Task: estimate the DFT-r2SCAN result for the H-O pair (interstitial H and interstitial O) in Cu (Fm-3m) (108-site supercell, 3.60 Å apart, sharing 1 host neighbour, H beside 6 Cu, O beside 6 Cu).
Answer: V_rel(pair) − ΣV_rel(isolated defects) -0.2 Å^3, largest displacement among the host lattice atoms 0.20 Å, Bader charge on H -0.26 e, nearest H–Cu separation 1.67 Å, Bader charge on O -1.14 e and nearest O–Cu separation 1.93 Å

Task: estimate the DFT-r2SCAN result for the Al-O pair (Al on Si's site and O off-centre on a vacant Ni site) in NiSi (Pnma) (MnP-type lattice, 96-site simulation cell, pair at r = 1.81 Å, nominal site separation 2.36 Å, coordination shells share no host atoms, 2 Si around O).
Answer: V_rel(pair) − ΣV_rel(isolated defects) 0.0 Å^3, largest displacement among the host lattice atoms 0.19 Å, Bader charge on Al 2.03 e, nearest Al–Ni separation 2.33 Å, displacement of Al from the ideal lattice site 0.42 Å and Bader charge on O -1.72 e